Computed values

- orthorhombic CO2 (Pnma): RPA@r²SCAN ΔEf -1.4 eV/atom
- tetragonal Hf3Ba4S10 (I4/mmm), shear strain of +2.4% between the [100] and [001] directions: hybrid DFT (HSE06) computed lowest direct band-gap energy E_dir 1.744 eV
- cubic AlCu (Pm-3m): DFT (PBEsol) (remark: doubtful: the cell is unstable against strain in DFT) elastic stiffness coefficient c11 117.2 GPa, elastic stiffness coefficient c12 138.5 GPa, elastic stiffness coefficient c44 54.37 GPa
- Ca4Ga3Ge (Pmm2): SevenNet-0 (machine-learned potential) (remark: without LO-TO splitting) highest optical phonon frequency at Γ 169 cm-1
- cubic CdPd7 (Fm-3m): DFT (PBEsol) polycrystalline shear modulus in the Voigt-Reuss-Hill approximation 56.27 GPa, VRH Young's modulus 153.4 GPa, elastic stiffness coefficient c11 230.6 GPa, elastic stiffness coefficient c12 163.8 GPa, elastic stiffness coefficient c44 79.80 GPa, Poisson's ratio from the Hill-averaged bulk and shear moduli 0.363
- rhombohedral Al7P4Sb3 (R3m): optB88-vdW volume 25 Å^3/atom
- rhombohedral B5PAs3Sb (R3m), +3% equibiaxial strain in (10-10), other strain components zero: DFT (r2SCAN) strain energy 26.80 meV/atom, average in-plane stress (tensile positive) 9.520 GPa
- orthorhombic PdRh2Sr2 (Immm): PET-OMat-S (machine-learned potential) lowest zone-center optical phonon frequency (negative if imaginary) 77.16 cm-1